Computed values

| Crystal | Symmetry | Case | Method | Remark | Result |
|---|---|---|---|---|---|
| HgZn3Se3Te | P3m1 | S_Te, 1 of 4 replaced | r2SCAN+rVV10 | - | calculated energy separation between the highest filled and lowest empty states 0.137 eV |
| ordered ZrS1.5Te0.5 | C2/m | - | LDA | - | calculated energy separation between the highest filled and lowest empty states 0.000 eV |
| cubic double perovskite Sr2AlTaO6 | - | Au_Ta, 1 of 4 replaced | AM05 | - | calculated energy separation between the highest filled and lowest empty states 1.758 eV |
| Sn3Ge5Si4 | Cm | neutral Vac_Ge (site 3 of 5), 36-atom simulation cell | vdW-DF3-opt1 | - | calculated energy separation between the highest filled and lowest empty states 0.000 eV |
| huanzalaite (MgWO4) | - | Zr_W, 1 of 4 replaced | DSH | - | calculated energy separation between the highest filled and lowest empty states 3.694 eV; total magnetization of the cell 2 Bohr magnetons; maximum spin magnetic moment on a single atom 0.751 Bohr magnetons |
| Cd3Hg2Se2Te3 | Cm | - | LDA | - | calculated energy separation between the highest filled and lowest empty states 0.000 eV |
| KFeAgF6 | C2 | - | r2SCAN+rVV10 | - | calculated energy separation between the highest filled and lowest empty states 1.013 eV |
| Sr4FeSbO8 | Cmmm | neutral Vac_O (next to 1 Fe), 28-atom simulation cell | HSE12 | not the ground state | calculated energy separation between the highest filled and lowest empty states 1.388 eV; total magnetization of the cell 8 Bohr magnetons; maximum spin magnetic moment on a single atom 3.948 Bohr magnetons |
| InGa2As3 | P-4m2 | neutral Ga_As (site 2 of 3), 24-atom simulation cell | HSE06 | - | calculated energy separation between the highest filled and lowest empty states 0.000 eV |
| PbHg3Te4 | P-43m | Sb_Pb, 1 of 4 replaced | r2SCAN+SOC | - | calculated energy separation between the highest filled and lowest empty states 0.000 eV |
| MgVSiO5 | Cc | neutral Va_Mg, 32-atom simulation cell | HSE06 | - | calculated energy separation between the highest filled and lowest empty states 1.153 eV; total magnetization of the cell 2 Bohr magnetons; maximum spin magnetic moment on a single atom 0.799 Bohr magnetons |
| In7AlAs3Sb5 | P3m1 | neutral Al_i, 48-atom simulation cell | SG4 | - | calculated energy separation between the highest filled and lowest empty states 0.000 eV |